Calculated properties

formula & space group & method & D(E) averaged from about 0.2 eV below to about 0.2 eV above EF [states/eV per atom] \\
\hline
SrPdAl3 & I4mm & LAK & 0.406 \\